When PbSnBa2O6 (space group P4/mmm, no. 123) (under 4 GPa) is calculated with BLYP (remark: doubtful), the density of states N(E) averaged over approximately EF ± 0.2 eV is 0.136 states/eV per atom. We ran r2SCAN on manganous sulfide (space group R-3m, no. 166) (ε_biax = -3.6% in the (0001) plane, all other strains zero) and found that its maximum spin magnetic moment on a single atom is 4.178 Bohr magnetons. When unstrained MnS (α, Fm-3m) is measured, the ordered moment is 5 μB (for Mn, 4.2 K). We ran PBE on Co2Ir (space group C2/c, no. 15) and found that its shortest center-to-vertex distance in the Co coordination polyhedron is 2.559 Å and its longest Co–neighbour distance in the first coordination sphere is 2.622 Å. When In8PAs7 (space group I-42m) (-0.75% biaxial strain in the (110) plane) is calculated with MACE-MPA-0 (machine-learned potential), the elastic strain energy is 1.007 meV per atom and the mean biaxial stress (tension positive) is -0.737 GPa. We ran rSCAN on lithium cobalt dioxide (space group P4/mmm, no. 123) and found that its density of states N(E) averaged over approximately EF ± 0.2 eV is 0.388 states/eV per atom, its average electron speed at the Fermi level is 3.945 10⁵ m/s, its spin polarization ratio near the Fermi energy is -25.69 %, its maximum spin magnetic moment on a single atom is 2.535 Bohr magnetons and its energy per atom referenced to the R-3m structure is 229.9 meV per atom. When NiPt2CoFe4 (space group R3m, no. 160) is calculated with MACE-MPA-0 (machine-learned potential), the volume is 13 Å³ per atom. We ran SevenNet-l3i5 (machine-learned potential) on CuGdLaO4 (space group Cmcm, no. 63) and found that its G_VRH is 49.26 GPa, its polycrystalline Young's modulus (Hill) is 130.3 GPa, its maximum phonon frequency at Γ (simulation cell) is 559.6 1/cm and its ΔE relative to the I4mm configuration is 3.502 meV per atom. We ran PBEsol on Ba3ZrTi2O9 (space group Cmm2) (remark: doubtful) and found that its direction-averaged hole mass mh (harmonic mean) is 1.224 m_0.